DFT results

Task: estimate the r2SCAN+rVV10 result for C<sub>13</sub>HF<sub>9</sub>N<sub>2</sub> [P-1].
Answer: theoretical bandgap 3.22 eV

Q: What does HSE give for FrAu intermetallic [Cmcm]?
A: The theoretical bandgap is 0.00 eV.

Q: What does r²SCAN give for NiTi2S4 [Fd-3m]?
A: The theoretical bandgap is 0.00 eV.

Task: estimate the r²SCAN result for La<sub>2</sub>ScPt<sub>3</sub>Al<sub>4</sub> intermetallic [P-4m2].
Answer: theoretical bandgap 0.00 eV

Task: estimate the HSE result for RbMgNpBr<sub>6</sub> (rubidium magnesium neptunium bromide) [P-31c].
Answer: theoretical bandgap 3.83 eV

Q: What does HSE give for Cs<sub>2</sub>Rb<sub>2</sub>HgSb<sub>2</sub> (cesium rubidium mercury antimonide) [R-3m]?
A: The theoretical bandgap is 1.48 eV.

Q: What does HSE give for FH<sub>3</sub>K<sub>4</sub> [Pm-3m]?
A: The theoretical bandgap is 4.54 eV.

Q: What does r²SCAN give for Rb<sub>2</sub>LaSmO<sub>4</sub> (rubidium lanthanum samarium oxide) [P2/m] (remark: 4f levels left out)?
A: The theoretical bandgap is 3.70 eV.

Q: What does r²SCAN give for PrRuSi (praseodymium ruthenium silicide) [P4/nmm] (remark: 4f levels left out)?
A: The theoretical bandgap is 0.00 eV.

Task: estimate the r2SCAN+rVV10 result for Cs<sub>2</sub>Ag<sub>2</sub>SnS<sub>4</sub> (cesium silver tin sulfide) [P4<sub>2</sub>/mcm].
Answer: theoretical bandgap 1.83 eV
Measurements on Cs2Ag2SnS4 (orthorhombic) find a band gap of 2.72 eV.

Q: What does HSE give for K2MgBr3F [Immm]?
A: The theoretical bandgap is 5.34 eV.

Q: What does HSE give for ZnScNpO<sub>6</sub> (zinc scandium neptunium oxide) [P-31c]?
A: The theoretical bandgap is 2.69 eV.